Computed values

With BEEF-vdW, we obtain for PbSe [R-3m] (remark: doubtful: it relaxed to a cell whose proportions differ from the given one's by over 8%; without LO-TO splitting) a highest optical phonon frequency at Γ of 173 cm^-1.
With PET-OMAD-S (machine-learned potential), we obtain for yttrium orthoaluminate (YAlO₃) [Imma, orthorhombic] (remark: without LO-TO splitting) a highest optical phonon frequency at Γ of 749 cm^-1.